Calculated properties

| crystal | system | method | remark | thermochemical threshold energy at 0 K [eV] |
|---|---|---|---|---|
| the gas-phase dissociative electron attachment e⁻ + SnMeF3 → SnF3⁻ + CH3 | - | ωB97M-V//ωB97X-D3(BJ) | not checked against measurements | -1.09 |
| polar dissociation of an isolated MoHCl$_2$ molecule by electron impact to isomerized MoHCl⁺ and Cl⁻ | - | r²SCAN-D4//ωB97X-D3(BJ) | not checked against measurements | 8.78 |
| formation of the CO⁺/GeCl$_2$⁻ ion pair in electron collisions with free GeCl$_2$(CO) molecules | - | r²SCAN-D4//ωB97X-D3(BJ) | not checked against measurements | 12.45 |
| the gas-phase dissociative electron attachment e⁻ + AlPhCl → AlCl⁻ + Ph | - | r²SCAN-D4//ωB97X-D3(BJ) | not checked against measurements | 1.67 |
| gas-phase dissociative ionization e⁻ + InMe(OH) → In(OH)⁺ + CH3 + 2 e⁻ | - | r²SCAN-D4//ωB97X-D3(BJ) | not checked against measurements | 9.59 |
| gas-phase dissociative electron attachment e⁻ + AlF3(NHMe2) → AlF2(NHMe2)⁻ (as loosely held pieces) + F | - | PBE0-D3(BJ)//ωB97X-D3(BJ) | not checked against measurements | 6.01 |
| gas-phase dissociative electron attachment e⁻ + InH2Et → InHEt + H⁻ | - | PBE0-D3(BJ)//ωB97X-D3(BJ) | not checked against measurements | 2.29 |
| gas-phase ion-pair formation e⁻ + YCp → Y⁺ + Cp⁻ + e⁻ | - | CCSD(T)//ωB97X-D3(BJ) | not checked against measurements; a ground state's spin is unsure | 8.56 |
| the gas-phase dissociative ionization e⁻ + Ge(GeH3)Cl3 → GeCl3⁺ + GeH3 + 2 e⁻ | - | PBE0-D3(BJ)//ωB97X-D3(BJ) | not checked against measurements | 11.35 |
| gas-phase dissociative ionization e⁻ + SnCl3(OiPr) → SnCl2(OiPr) + Cl⁺ + 2 e⁻ | - | ωB97M-V//ωB97X-D3(BJ) | not checked against measurements | 16.60 |
| polar dissociation of an isolated Mo(CO)₃(NH₃) molecule to Mo(CO)₂(NH₃)⁻ and CO⁺ by electron impact | - | r²SCAN-D4//ωB97X-D3(BJ) | not checked against measurements | 15.90 |
| gas-phase dissociative electron attachment e⁻ + Li(dmae) → Li⁻ + dmae | dmae: 2-dimethylaminoethoxo | B2GP-PLYP-D3(BJ)//ωB97X-D3(BJ) | not checked against measurements | 3.89 |
| the gas-phase dissociative ionization e⁻ + GaH3(SMe2) → GaH3⁺ (as loosely held pieces) + Me2S + 2 e⁻ | - | PBE0-D3(BJ)//ωB97X-D3(BJ) | not checked against measurements | 10.88 |
| gas-phase DEA reaction SF$_2$Br + e⁻ → SFBr⁻ + F | - | B2GP-PLYP-D3(BJ)//ωB97X-D3(BJ) | not checked against measurements | 0.07 |
| gas-phase ion-pair formation e⁻ + RhCp(N2) → RhCp⁻ + N2⁺ + e⁻ | - | B2GP-PLYP-D3(BJ)//ωB97X-D3(BJ) | not checked against measurements; a ground state's spin is unsure | 15.86 |
| gas-phase dissociative ionization e⁻ + InH2(OiPr) → InH(OiPr)⁺ + H + 2 e⁻ | - | ωB97M-V//ωB97X-D3(BJ) | not checked against measurements | 9.66 |
| electron-impact fragmentation of SnBrI$_3$ gas into the cation SnI$_3$⁺ and the atomic anion Br⁻ | - | PBE0-D3(BJ)//ωB97X-D3(BJ) | not checked against measurements | 7.28 |
| gas-phase dissociative electron attachment e⁻ + SiMe(vinyl) → SiMe + C2H3⁻ | - | B2GP-PLYP-D3(BJ)//ωB97X-D3(BJ) | not checked against measurements | 3.03 |
| the gas-phase ion-pair formation e⁻ + RuF(CO) → RuF⁻ + CO⁺ + e⁻ | - | ωB97M-V//ωB97X-D3(BJ) | not checked against measurements | 14.76 |
| gas-phase ion-pair formation e⁻ + GaH2Me → GaHMe⁺ + H⁻ + e⁻ | - | r²SCAN-D4//ωB97X-D3(BJ) | not checked against measurements | 9.17 |
| the gas-phase dissociative electron attachment e⁻ + NH2OH → NH2⁻ + OH | parent molecule: hydroxylamine | CCSD(T)//ωB97X-D3(BJ) | not checked against measurements | 1.90 |
| the gas-phase dissociative ionization e⁻ + CFCl3 → CCl3 + F⁺ + 2 e⁻ | - | PBE0-D3(BJ)//ωB97X-D3(BJ) | - | 21.75 |
| gas-phase dissociative electron attachment e⁻ + MoO2Cl(OEt) → MoO2Cl⁻ + OEt | - | PBE0-D3(BJ)//ωB97X-D3(BJ) | not checked against measurements; a ground state's spin is unsure; a structure keeps a stray imaginary mode | 1.59 |
| gas-phase dissociative ionization e⁻ + AlH(nPr) → Al(nPr)⁺ + H + 2 e⁻ | - | r²SCAN-D4//ωB97X-D3(BJ) | not checked against measurements | 9.36 |